Simulation summary

vdW-DF3-opt2 run on intermetallic Hf2MoPd (#65) finished: theoretical band gap = 0.00 eV
HSE06+BSE run on magnesium yttrium fluoride (MgY2F8) (#12), +1.5% uniaxial strain along [010] finished: ground-state direct-exciton binding energy = 2.287 eV, lowest optically allowed excitonic transition energy = 7.589 eV, n at 589 nm including e–h interaction = 1.584
r2SCAN run on aluminum arsenide (AlAs), -1% biaxial strain in the (111) plane finished: unit cell dimension a = 5.648 Å, mass density = 3.757 g cm⁻³, mean NN distance = 2.442 Å, shortest Al nearest-neighbour distance = 2.442 Å, d_max from Al to its first coordination shell = 2.456 Å, relative change in the (111) interplanar spacing = 0.494 % [measured: unstrained AlAs (F-43m): density 3.79 g/cm³ (298 K); unstrained AlAs (zincblende, F-43m): a = 5.661 Å (298 K)]
PBEsol run on TlErTe2 (R-3m) (remark: not the ground state) finished: formation enthalpy = -0.98 eV/atom
LDA run on NaSr2AcTeSe3 (Pm) finished: formation enthalpy = -1.81 eV/atom
r2SCAN+rVV10+SOC run on intermetallic IrAg2CuAl4 (#156), +1.6% uniaxial strain along [11-20], other dimensions held finished: theoretical band gap = 0.00 eV
PBEsol run on Mg6TiO8 (Fm-3m), -1.5% uniaxial strain along [001] finished: cell volume per atom = 9.9 Å³ per atom
PBEsol run on TiV4W (F-43m), +1% biaxial strain in the (001) plane finished: electronic density of states near the Fermi level (within about 0.2 eV) = 1.511 states/eV per atom, strain energy = 2.015 meV per atom, average in-plane stress (tensile positive) = 2.297 GPa
r2SCAN run on PbSiO4 (#13) finished: lowest optical phonon frequency at Γ (imaginary shown as negative) = 100.8 1/cm, average lattice thermal conductivity at room temperature = 11.26 W/m·K, mean phonon thermal conductivity κ_ph at room temperature, excluding phonon-isotope scattering = 11.30 W/m·K
PET-OMAD-S+D3(BJ) (machine-learned potential) run on Si2STe2Se (#8) finished: cell volume per atom = 26.6 Å³ per atom
PBEsol run on cesium potassium thallium chloride (CsK2TlCl4) (#10) finished: lowest optical phonon frequency at Γ (imaginary shown as negative) = 31.68 1/cm, mean electronic dielectric constant ε_∞ = 2.842, n_∞ (orientational average) = 1.686
PBEsol run on indium aluminum gallium nitride (InAl3Ga2N6) (#8), +1.5% biaxial strain in the (001) plane finished: low-frequency dielectric constant = 10.5